crystal, symmetry, system, theory, result
YAu2Ge2, I4/mmm, at 9 GPa, r²SCAN, lattice constant a 4.206 angstrom; lattice constant c 10.40 angstrom; mass per unit volume 11.34 g/cc; avg. NN distance rNN 2.586 angstrom; shortest Ge–neighbor distance in the first coordination shell 2.322 angstrom; longest Ge–neighbour distance in the first coordination sphere 2.548 angstrom
rhombohedral LaPSrTe, R3m, -, r²SCAN, lattice constant a 4.470 angstrom; lattice constant c 22.50 angstrom; mass per unit volume 4.927 g/cc; avg. NN distance rNN 3.106 angstrom; mean interatomic distance between tellurium and its 6 nearest neighbouring atoms 3.328 angstrom